Pd$_{3}$Fe [Pm$\bar{3}$m], on the lattice of Ni3Fe; PBEsol; DOS within ~0.2 eV of E$_{F}$ 0.977 states/eV per atom; mean carrier speed at the Fermi energy 3.189 10⁵ m/s; spin polarization near E$_{F}$ -46.76 %; maximum spin magnetic moment on a single atom 2.883 μ_B; vs experimental value: unstrained Pd3Fe (AuCu3 type, Pm-3m): ordered moment = 2.73 μB (for Fe, literature value, atomic order possibly incomplete)
NbWSe$_{3}$Te [P3m1]; LDA; DOS within ~0.2 eV of E$_{F}$ 0.678 states/eV per atom
HfV [P$\bar{6}$m2]; PBE; DOS within ~0.2 eV of E$_{F}$ 1.385 states/eV per atom; mean carrier speed at the Fermi energy 2.412 10⁵ m/s; spin polarization near E$_{F}$ 48.72 %; maximum spin magnetic moment on a single atom 0.959 μ_B
PtNiGe$_{2}$ [P2$_{1}$/m], +1.5% biaxial strain in the (001) plane; MS2; DOS within ~0.2 eV of E$_{F}$ 0.318 states/eV per atom
MoAs [I4$_{1}$md], -0.5% biaxial strain in the (001) plane; r2SCAN+rVV10; DOS within ~0.2 eV of E$_{F}$ 0.649 states/eV per atom; mean carrier speed at the Fermi energy 3.610 10⁵ m/s
CdIn2GeO6 [P-6m2]; PBEsol; DOS within ~0.2 eV of E$_{F}$ 0.089 states/eV per atom
Sr$_{2}$TiNbO$_{6}$ [P4/mmm], -3% biaxial strain in the (001) plane; AM05; DOS within ~0.2 eV of E$_{F}$ 0.186 states/eV per atom
AgLi$_{5}$AlSn [R3m]; PBEsol; DOS within ~0.2 eV of E$_{F}$ 0.326 states/eV per atom
HfTiC2 [P4/mmm]; r2SCAN+SOC; DOS within ~0.2 eV of E$_{F}$ 0.127 states/eV per atom
Ti$_{2}$W$_{3}$CN$_{4}$ [P3m1], -1% biaxial strain in the (0001) plane; revPBE; DOS within ~0.2 eV of E$_{F}$ 0.386 states/eV per atom
TaNbN$_{2}$ [Pmm2], at 5 GPa; LDA; DOS within ~0.2 eV of E$_{F}$ 0.078 states/eV per atom
TiNi [Pmma], at 9 GPa; LDA; DOS within ~0.2 eV of E$_{F}$ 0.955 states/eV per atom; mean carrier speed at the Fermi energy 2.972 10⁵ m/s; H − H(CsCl-type) -47.24 meV/atom
TaWSe4 [P-6m2], +4.5% biaxial strain in the (0001) plane; LDA; DOS within ~0.2 eV of E$_{F}$ 0.464 states/eV per atom
TiPt$_{2}$Se$_{6}$ [P$\bar{3}$m1], +1.2% biaxial strain in the (0001) plane; PBE+D3(BJ); DOS within ~0.2 eV of E$_{F}$ 0.292 states/eV per atom; E$_{strain}$ 2.942 meV/atom; ⟨σ$_{∥}$⟩ (tension positive) 1.906 GPa
Cd$_{2}$SeTe [R$\bar{3}$m], on the lattice of Sn2SeTe; BLYP; DOS within ~0.2 eV of E$_{F}$ 0.438 states/eV per atom; mean carrier speed at the Fermi energy 3.208 10⁵ m/s
ThCr2Si2-type BaPd2As2 [I4/mmm]; PBEsol; DOS within ~0.2 eV of E$_{F}$ 0.434 states/eV per atom